Computed values

HSE06 predicts that KInBr4 (potassium tetrabromoindate) (Pnna, no. 52) has a calculated minimum direct band gap of 4.10 eV.

r2SCAN+rVV10 gives RbMg4PbBi2 (P4/mmm) an average volume per atom of 31 Å³ per atom.

r2SCAN predicts that KTi2Ni3Sb3 (P3m1) has a ΔH_f of -0.5 eV/atom.

r2SCAN+rVV10 gives TaNbCCl2 (R3m) a net magnetic moment μ of 0.0 Bohr magnetons per atom.

HSE06 predicts that BiTiSbO6 (P-31c) has a ΔH_f of -1.9 eV/atom.

PBEsol predicts that ThAu2 (P6/mmm, no. 191) has a resistivity ρ at 300 K of 18 μΩ-cm.

r2SCAN gives HfAl5 (P4/mmm, no. 123) a ΔH_f of -0.3 eV/atom.

PET-MAD, harmonic (on a structure that the potential relaxed and DFT didn't) predicts that NaAg2HS2 (P3m1, no. 156) has a frequency of the softest zone-centre optic mode with a machine-learning interatomic potential (negative when imaginary) of 29 cm⁻¹, a maximum phonon frequency at Γ from a machine-learned interatomic potential (no NAC) of 2385 cm⁻¹, a MLIP-predicted frequency of the softest cell-doubling mode (negative for an unstable mode) of -10 cm⁻¹, a wavenumber of the largest imaginary mode from a machine-learned force field (written as negative, 0 if absent) of -10 cm⁻¹ and a MLIP maximum phonon frequency of 2405 cm⁻¹.

r2SCAN predicts that Ba2MgF6 (P-3m1, no. 164) has a net magnetic moment μ of 0.0 Bohr magnetons per atom.

r2SCAN+rVV10 with independent particles and HSE06's gap, where absorption reaches 1 per μm predicts that BaSrSbO4 (P1, no. 1) (remark: by direct transitions alone, 0.75 eV above the indirect gap) has a photon energy at which the absorption coefficient reaches 1 μm⁻¹ of 3.05 eV.

HSE06 gives Ga4GeSiS2 (I-4) a calculated minimum direct band gap of 1.92 eV.

r2SCAN, of the electrons alone, at long wavelengths gives Cu4SiS4 (Pa-3, no. 205) an optical index n of 2.711 and a n_max − n_min of 0.000.